Computed values

bixbyite In2O3 (space group Ia-3), Al on In's site next to Al on In's site, charge +1, spin 1/2, on the In site with 6 O at a mean 2.18 Å and the In site with 6 O at a mean 2.19 Å, about C1 symmetry, nucleus: O with 1 Al at 2.13 Å, 3 In at 2.17 to 2.22 Å and 1 O at 2.34 Å, 2.34 Å from the atom with the most spin
functional: HSE06 hybrid DFT
¹⁷O principal hyperfine coupling constant (smallest in magnitude): -6.02 MHz
¹⁷O principal hyperfine coupling constant (middle by magnitude): -6.43 MHz
oxygen-17 hyperfine interaction tensor eigenvalue farthest from zero: -120 MHz
core-polarisation term of the isotropic ¹⁷O HFCC: 32.6 MHz